Simulation summary

According to DFT (r2SCAN), InPOS3 (space group P1) has a density of 3.086 g/cm³, a mean distance to the nearest neighbour of 1.887 Å, a lattice constant a of 5.406 Å, a lattice constant b of 5.814 Å, a lattice constant c of 5.861 Å and a mean distance from the In site to its first shell of neighbours of 2.125 Å.
According to r2SCAN+D3(BJ), orthorhombic LuAt3 (space group Cmcm) has a formation energy of -1.49 eV/atom.
At the rev-vdW-DF2 level, tetragonal Pt3Au (space group P4/mmm) shows a calculated band gap of 0.00 eV.
At the MACE-MPA-0 (machine-learned potential) level, tetragonal CoPtCu (space group P4/nmm) shows a lowest optical phonon at the zone centre (negative if imaginary) of 64.17 cm⁻¹.
At the PET-MAD-S 1.6 (machine-learned potential) level, rhombohedral Sr2PtPd3 (space group R-3m) (+0.8% equibiaxial strain in (10-10)) shows a lowest optical phonon at the zone centre (negative if imaginary) of 78.91 cm⁻¹.
According to TM, trigonal Fe2Co3Ge (space group P-3m1) has a density of states within about 0.2 eV of the Fermi level of 0.661 states/eV per atom, a spin polarisation near the Fermi level of -47.34 % and a largest spin moment on one atom of 2.869 μB.
According to DFT (r2SCAN), tetragonal TiSiO4 (space group I41/a) has a lowest optical phonon at the zone centre (negative if imaginary) of 223.3 cm⁻¹.
According to DFT (LDA), rhombohedral InAl5P6 (space group R3) has a mean electron effective mass of 0.32 m_e.
According to MACE-MPA-0 (machine-learned potential), tetragonal Sr3CaS2O2 (space group P4/mmm) (remark: doubtful: the cell and its end members may not have kept one structure) has an energy of mixing from Sr3CaO4 and Sr3CaS4 in the Pm-3m structure of 239.2 meV/atom.
According to DFT-PBEsol, tetragonal FeGaAl (space group I4mm) has a lattice constant a of 3.013 Å, a lattice constant c of 8.250 Å, a density of 6.763 g/cm³, a mean distance to the nearest neighbour of 2.490 Å and a mean distance from Ga to its 14 nearest neighbours of 2.712 Å.
According to SevenNet-0 (machine-learned potential), monoclinic BaY2O3 (space group C2/m) has a volume of 16.6 Å³/atom.
At the DFT (r2SCAN) level, rhombohedral Be2Cd2ZnTe5 (space group R3m) shows a lowest optical phonon at the zone centre (negative if imaginary) of 26.00 cm⁻¹.
At the DFT-PBEsol level, triclinic Au4Se4IBr3 (space group P1) shows a bulk modulus of 19 GPa.
At the hybrid DFT (HSE06) level, monoclinic CsIS2O (space group Cm) shows a calculated band gap of 2.62 eV.
According to mBEEF, trigonal TaNb2MoP4 (space group P3m1) has a volume of 15.2 Å³/atom.
According to PET-OMAD-S (machine-learned potential), In2AlNAs2 (space group Cm) has a lowest optical phonon at the zone centre (negative if imaginary) of 66.36 cm⁻¹.
At the DFT (r2SCAN) level, cubic MgTiPtZn (space group F-43m) shows a density of 8.907 g/cm³, a mean distance to the nearest neighbour of 2.721 Å, a lattice constant a of 6.283 Å and a mean distance from the Zn site to its 8 nearest neighbours of 2.721 Å.
According to hybrid DFT (HSE06), orthorhombic NbRuIrMo (space group Pmmm) (remark: doubtful: it includes the strain energy of another functional's geometry) has a formation energy of -0.29 eV/atom.
According to Stillinger-Weber (force field), monoclinic Cd2Hg2SeS2Te (space group Pm) ([010] axis strained uniaxially by +1%) has a lowest optical phonon at the zone centre (negative if imaginary) of 51.80 cm⁻¹.
At the DFT-PBEsol level, monoclinic BaSrBi2O2Te3 (space group Cm) (keeping the BaSrBi2O2Se3 lattice) shows a lowest optical phonon at the zone centre (negative if imaginary) of 54.29 cm⁻¹.
At the WC level, tetragonal BeZnGeSiAs4 (space group I-4) shows a hole mass (harmonic mean over directions) of 0.157 m_e.
According to hybrid DFT (HSE06), tetragonal Cd2ZnSeTe2 (space group I-4m2) (keeping the Hg2ZnSeTe2 lattice) has a calculated smallest direct gap of 1.468 eV.
At the HSE06+D3(BJ) level, Au2BrI (space group P-421m) shows a calculated smallest direct gap of 2.696 eV.
At the SevenNet-0 (machine-learned potential) level, TaNi5 (space group F-43m) shows a formation energy of -0.20 eV/atom.